Calculated properties

Task: estimate the ωB97M-V//ωB97X-D3(BJ) result for the gas-phase dissociation SiF2Cl2 → SiF2Cl + Cl (remark: not checked against measurements).
Answer: bond dissociation energy at 0 K 4.99 eV

Q: What does harmonic transition-state theory on optB88-vdW//rev-vdW-DF2 give for the formation of Al(CH$_3$CH(CH$_2$)CH$_3$)* and F* from Al(CH$_3$CH(CH$_2$)CH$_3$)F* on the RhAl(110) surface terminated by aluminum and rhodium (remark: the same calculation in rev-vdW-DF2 missed its lab check on barriers)?
A: The log10 of the forward rate coefficient in s⁻¹ at 200 °C is 5.3, the log10 of the forward rate coefficient in s⁻¹ at 300 °C is 6.7, the log10 of the forward rate coefficient in s⁻¹ at 400 °C is 7.7 and the log10 of the backward rate constant in site⁻¹ s⁻¹ at 300 °C and unit coverages is 11.9.

Q: What does HSE06 give for an O vacancy holding one H in amorphous In-Zn oxide (In:Zn = 1:2) (mean over 5 sites with 1 In + 3 Zn around the site) (remark: a learned potential made the glass; not checked against measurements; leaves out levels buried in the valence band; some of its traps are shallow in r2SCAN, and may ionise in a larger cell)?
A: The E$_{KS}$ − E$_{CBM}$ for the filled defect level, q = -1 is -0.51 eV.

Q: What does rev-vdW-DF2 on r2SCAN+rVV10 geometries give for one Ag atom on a free-standing h-BN monolayer with a four-atom vacancy (one N atom plus its three nearest neighbors removed) (remark: the same calculation in r2SCAN+rVV10 missed its lab check)?
A: The binding energy at the global-minimum site with respect to the free atom, positive if bound is 3.14 eV, the E$_{TS}$ (through-sheet penetration, free atom = 0) is -3.11 eV, the most favorable site energy, adatom on the perfect sheet as reference is -2.97 eV and the energy of the penetration transition state referenced to the adatom on the pristine sheet is -2.94 eV.

Task: estimate the scalar-relativistic r2SCAN result for an isolated system of one neutral titanium atom and one neutral manganese atom (most stable electronic state found, plus sign indicates excess positive charge on the Mn side).
Answer: dipole moment function μ(R) at R = 1.8 Å -1.34 D

Q: What does transition-state theory on RPBE//r2SCAN+rVV10 give for the reaction SiH4(g) → SiH3* + H* (dissociative adsorption; SiH3 goes to the Al atom and H to the N atom) at two top atoms that surface each other across a trough (bare Al and bare N) on clean AlN(10-10) (1.23 nm² cell) (remark: r2SCAN+rVV10 missed its lab check on barriers)?
A: The log10(rate/s⁻¹) per free site from the gas at 1 Torr, 1100 °C is 1.5, the log10(rate/s⁻¹) per free site from the gas at 1 Torr, 1350 °C is 1.9 and the log10(rate/s⁻¹) per free site from the gas at 1 Torr, 1600 °C is 2.2.

Q: What does optB88-vdW//r2SCAN+rVV10 give for the reaction O-H* + MoOCl4 → O-MoOCl3* + HCl at a full inhibitor layer of (dimethylamino)trimethylsilane (bound by SiMe3(NMe2) + H* → SiC3H9* + C2H7N; 2.7 per nm²), less one molecule per cell, on a-Al$_2$O$_3$ (7.2 OH/nm²) (1.11 nm² periodic slab model) (remark: not checked against measurements; one patch of a glass that a learned potential made; the slab has a lower form)?
A: The apparent activation energy relative to the separated reactants is -0.83 eV, the reaction barrier from the adsorbed state is 0.19 eV, the increase in TS energy caused by the inhibitor, relative to the uninhibited surface, each at its best site is 0.37 eV, the ΔE$_r$ for forming the adsorbed products from the non-interacting reactants is -1.58 eV and the overall reaction energy, separated reactants to separated products is -1.32 eV.

Task: estimate the LAK on r2SCAN geometries result for a Zn atom (bonded to 4 O; 3.85 Å from the defect) at an O vacancy (charge +2; the missing O was bonded to 1 In, 1 Ga and 2 Zn; nearest metals In at 2.4 Å, Zn at 2.5 Å, Zn at 2.8 Å, Ga at 3.0 Å and Ga at 3.3 Å) in amorphous In-Ga-Zn-O (In:Ga:Zn = 1:3:2) (remark: such values missed their lab check; a learned potential made the glass).
Answer: electric quadrupole interaction constant C_Q(⁶⁷Zn) 26.3 MHz

Q: What does PBE0-D3(BJ)/SMD//B3LYP-D4 with no outer waters and a literature proton hydration energy give for the aqueous half-reaction [FeCl4]⁻ + e⁻ ⇌ [FeCl4]²⁻ (remark: the same calculation in ωB97M-V/SMD missed its lab check; the method's mean absolute error on like measurements is 0.38 V)?
A: The standard reduction potential E° versus the standard hydrogen electrode is 0.27 V.

Q: What does ωB97M-V//ωB97X-D3(BJ) give for the gas-phase dissociation SiEt2Cl⁺ → SiEt2⁺ + Cl (remark: not checked against measurements)?
A: The ΔE$_{diss}$(0 K) is 4.87 eV.

Q: What does r2SCAN+rVV10 give for an isolated slab with 5 metal-atom layers built from bulk ferroelectric Pca21 ZrO$_2$ in the (111) orientation (c as the polar axis, uptake of 4 H$_2$O per surface in a 46 Å² cell) (remark: not checked against measurements; some molecules are loosely bound and turn easily; sensitive to the arrangement of H; the k-mesh can miss a band edge)?
A: The ionization potential E$_{vac}$ − E$_{VBM}$ at the positively polarized surface is 4.60 eV, the ionization energy of the negative polar surface is 7.68 eV, the E$_{vac}$ − E$_{CBM}$ at the positive polar face is 1.27 eV, the EA (negative polar face) is 4.34 eV and the calculated VBM–CBM gap (counting any surface states) is 3.33 eV.

Q: What does LAK on r2SCAN geometries give for an O atom (bonded to 2 In and 1 Ga; 3.42 Å from the defect) at interstitial H (charge -1; as H on metal; nearest metals Zn at 1.5 Å, Ga at 2.1 Å, In at 2.6 Å, In at 3.2 Å and Ga at 3.5 Å) in amorphous In-Ga-Zn-O (In:Ga:Zn = 2:1:1) (remark: such values missed their lab check; a learned potential made the glass; usually not the lowest form at this charge)?
A: The ¹⁷O quadrupole coupling constant (C_Q) is 4.42 MHz.